DFT results

MACE-MPA-0 (machine-learned potential) run on Na5InGe2 in P21/m, +1.6% uniaxial strain along [100] finished: volume per atom = 28.6 Å3/atom